First-principles data

Compound; System; Functional; Remark; Result
180° domain wall on (100) in polar orthorhombic (Pca21) ZrO2; with the tetragonal pattern reversed and the polar layers shifted by half a cell; r²SCAN+rVV10; not checked against measurements; "domain wall energy per unit area 754 mJ/m²; domain-wall migration barrier for a one-step shift of the whole wall, with O staying in its cation tetrahedron 235.6 mJ/m²; critical field for rigid domain-wall motion at 0 K with oxygen remaining in its cation tetrahedron 17 MV/cm; polarization discontinuity across the wall, O retained in its cation tetrahedron 107.4 μC cm⁻²; lattice expansion perpendicular to the wall plane -12 pm"
180° domain wall on (100) in polar orthorhombic (Pca21) HfO2; same tetragonal pattern in both domains, half-unit-cell polar-layer offset, 0% strain along a and -3% along b, both perpendicular to the polarization; LDA on r²SCAN+rVV10 geometries; not checked against measurements; "domain wall energy per unit area 613.8 mJ/m²; domain-wall migration barrier for a one-step shift of the whole wall, with O staying in its cation tetrahedron 14.9 mJ/m²"